DFT results

compound	space group	functional	result
Ho5PdSb2	Pnma	r2SCAN+rVV10	occupation n_5d per Ho atom 2.1; barycentre of the filled part of the Ho 5d band referenced to the Fermi energy -2.12 eV; occupation n_4d per Pd atom 9.1; barycentre of the filled part of the Pd 4d band referenced to the Fermi energy -3.91 eV; occupation n_5s per Sb atom 1.5; barycentre of the filled part of the Sb 5s band referenced to the Fermi energy -10.01 eV
PbRe2O6	R-3m	r2SCAN	EFG Vzz (Re) -1.40 ×10²¹ V/m²; Re quadrupolar asymmetry parameter ηQ 0.99; absolute value of the nuclear quadrupole coupling constant of rhenium 65.8 MHz; position of the highest-frequency peak in the rhenium NQR spectrum 17.4 MHz
Sr2Au5Ge	I4mm	r2SCAN	R(450 nm) 60 %; R(550 nm) 53 %; R(633 nm) 61 %; R(650 nm) 61 %
CuTeSeCl	P2_1/c	r2SCAN+rVV10	stiffness matrix element C44 12.9 GPa; stiffness matrix element C55 8.7 GPa; stiffness matrix element C66 26.9 GPa; stiffness matrix element C15 0.7 GPa; stiffness matrix element C25 0.8 GPa; stiffness matrix element C35 -1.5 GPa
YBi2FeO6	R3	r2SCAN+U	net magnetization 0.00 μB per atom
BaPtZn	Pnma	r2SCAN	hyperbolic window width 0.00 eV; mean interband ε″ (800–2500 nm) 28
Na3GdI3Br3	R3	r2SCAN+rVV10	absolute value of the nuclear quadrupole coupling constant of iodine 215 MHz; position of the highest-frequency peak in the iodine NQR spectrum 58.8 MHz; EFG Vzz (Br) 8.62 ×10²¹ V/m²; Br quadrupolar asymmetry parameter ηQ 0.94; absolute value of the nuclear quadrupole coupling constant of bromine 64.3 MHz; position of the highest-frequency peak in the bromine NQR spectrum 36.6 MHz
Ti6Pb2O	P-3m1	r2SCAN	EFG Vzz (O) -0.51 ×10²¹ V/m²; O quadrupolar asymmetry parameter ηQ 0.26; absolute value of the nuclear quadrupole coupling constant of oxygen 0.317 MHz; position of the highest-frequency peak in the oxygen NQR spectrum 0.094 MHz